Calculated properties

- Cd3STe2 (Imm2), on the lattice of Hg3STe2: DFT-LDA mean electron effective mass 0.05 electron masses